Computed values

Formula	Space group	Case	Theory	Remark	Result
LaBi2O4Br	P4/mmm	-0.8% uniaxial strain along [100]	r2SCAN	-	c 9.419 angstrom; theoretical density 7.857 g/cm3; nearest-neighbor distance averaged over all atoms 2.438 angstrom; minimum first-shell distance around Bi 2.244 angstrom; longest center-to-vertex distance in the Bi coordination polyhedron 2.256 angstrom; mean transverse strain ε_trans 0.263 %
Au8SF6	R-3	-	r2SCAN	doubtful: two programs disagree under PBEsol	c 9.852 angstrom; nearest-neighbor distance averaged over all atoms 2.164 angstrom